DFT results

Compound & Space group & Case & Theory & Mean screening shift of V 2p3/2 [eV] \\
\hline
monoclinic Bi$_2$GaTiVO$_9$ & No. 8 & element: V & DFT-r2SCAN & 1.32 \\